Computed values

W3TaS6Te2 in Imm2 / r2SCAN / density of states within about 0.4 eV of the Fermi level 0.293 states/eV per atom
Hg6Ag2Sr in Immm, No. 71, with the lattice vectors of SrMg2Hg6 / PBEsol / mean distance to the nearest neighbour 2.918 Å / mean distance from the Ag site to its 10 nearest neighbours 3.116 Å
ZnAuLa in Pnma, No. 62, with the lattice vectors of CaAuZn / HSE06 / theoretical band gap 0.00 eV
VTiCSi in P-3m1, No. 164, uniaxial strain ε = -1.6% along [0001] / LDA / theoretical band gap 0.00 eV
VNbTaN3 in P3m1, No. 156 / PBEsol / volume 9.9 Å³/atom
NbMoSe2Te2 in P3m1, No. 156 / HSE06 (remark: doubtful: it includes the strain energy of another functional's geometry) / formation energy -0.47 eV/atom
NaSbO3 in Cmcm, No. 63, uniaxial strain ε = +2% along [010] / PBEsol (remark: doubtful) / hole mass (harmonic mean over directions) 1.496 m_e
Sb2GaPAs2 in Imm2, No. 44 / PBEsol (remark: without LO-TO splitting) / highest zone-center phonon 320 cm-1
Al3InNSb3 in R3m, No. 160 / SevenNet-l3i5 (machine-learned potential) / formation energy -0.06 eV/atom
MoNbTi2S8 in Pmm2, No. 25, +2% strain along [100], no Poisson relaxation / mBEEF / density of states within about 0.4 eV of the Fermi level 0.343 states/eV per atom
Al4GaInSe6 in Cm, No. 8, shear strain of +2.25% between the [010] and [001] directions / r2SCAN+rVV10 / hole mass (harmonic mean over directions) 1.351 m_e
ZnIrMg2O6 in R3, No. 146 / MACE-MPA-0 (machine-learned potential) / elastic constant C44 29.80 GPa / Poisson's ratio (Hill average) 0.363 / longitudinal speed of sound in a polycrystal 5.154 km/s / transverse speed of sound in a polycrystal 2.388 km/s / elastic Debye temperature 360.6 K